Task: estimate the r2SCAN molecular dynamics result for the recoil ejection of H from the surface of Si(100)-(2×1), with one H on each dimer atom, then modified (added HF: 5.1 per nm²) (kick along the outward normal to the H atom, which has 1 H-Si bond to the surface and is outermost, 1.18 nm² cell at 0 K, one trajectory after a recoil of 4.345 eV).
Answer: greatest force pulling the H back 2.93 eV/Å, rise of the H at the greatest force 0.80 Å, angle of its flight from the normal (as the H comes clear) 45 degrees, kinetic energy of its lateral motion (as the H comes clear) 0.23 eV, kinetic energy of the slab (as the H comes clear) 0.06 eV and largest displacement in the slab (as the H comes clear) 0.18 Å